## methylated amorphous SiO2 (a model of SiOCH), with 2.8 Si-CH3 and 1.4 OH per nm², reaction O-H* + Ru(PhEt)(Et-chd) → O-Ru(PhEt)(Et-chd·H)* (Ru(PhEt)(Et-chd) = (1-ethyl-1,4-cyclohexadiene)(ethylbenzene)ruthenium) at a full inhibitor layer of (dimethylamino)trimethylsilane (bound by SiMe3(NMe2) + H* → SiC3H9* + C2H7N; 0.7 per nm²), 1.45 nm² cell
r2SCAN+rVV10 results
remark: a spectator ligand has slipped on or left its metal; one patch of a glass that a learned potential made; the slab may have a lower form
reacting H-C distance at the transition state: 1.40 Å
reacting Ru-O distance at the transition state: 2.31 Å
reacting O-H distance at the transition state: 1.40 Å
reacting Ru-C distance at the transition state: 2.17 Å